Calculations on gaseous SnF(dmamp) (name: (1-dimethylamino-2-methyl-2-propoxo)fluorotin) with ωB97X-D3(BJ) yield a zero-point energy of 5.550 eV.
Calculations on gaseous WOCl2⁺ (doublet, cation of: dichlorooxotungsten) with ωB97X-D3(BJ) yield a zero-point energy of 0.161 eV.
With ωB97X-D3(BJ), we obtain for gaseous Al(iPr)3⁻ (doublet, anion of: triisopropylaluminium) a zero-point energy of 7.569 eV.
With ωB97X-D3(BJ), we obtain for gaseous LuOCl⁻ (doublet, anion of: chlorooxolutetium) a zero-point energy of 0.074 eV.
Calculations on gaseous VH4⁻ (triplet, anion of: vanadium tetrahydride) with ωB97X-D3(BJ) yield a zero-point energy of 0.554 eV, a lowest harmonic wavenumber of 559 cm-1 and a highest harmonic wavenumber of 1626 cm-1.
Calculations on gaseous CF3COOH⁺ (doublet, cation of: trifluoroacetic acid) with ωB97X-D3(BJ) yield a zero-point energy of 1.002 eV, a lowest harmonic wavenumber of 18 cm-1 and a highest harmonic wavenumber of 3638 cm-1.
Calculations on gaseous NI⁻ (quartet, in loosely held pieces, anion of: nitrogen monoiodide) with ωB97X-D3(BJ) yield a zero-point energy of 0.006 eV and a harmonic wavenumber of 103 cm-1.
Calculations on gaseous LaCp2⁻ (singlet, anion of: bis(cyclopentadienyl)lanthanum) with ωB97X-D3(BJ) (remark: a ground state's spin is unsure) yield a zero-point energy of 4.531 eV.
Calculations on gaseous MoCl5(SMe)⁺ (doublet, rearranged, cation of: pentachloro(methanethiolato)molybdenum) with ωB97X-D3(BJ) yield a zero-point energy of 1.301 eV.
Calculations on gaseous MoO(OMe)2 (name: dimethoxooxomolybdenum) with ωB97X-D3(BJ) (remark: a ground state's spin is unsure) yield a zero-point energy of 2.356 eV.